- polar orthorhombic (Pca21) HfO2 with Mg on 3.12% of the cation sites and compensating vacancies on 1.56% of the O sites, (001) film at -1% biaxial strain, one quasi-random Hf31MgO63 cell, uniform polarization reversal with the polar and spacer layers swapping roles: HSE06 on r2SCAN+rVV10 geometries (remark: not checked against measurements) barrier height for polarization switching 73.4 meV per formula unit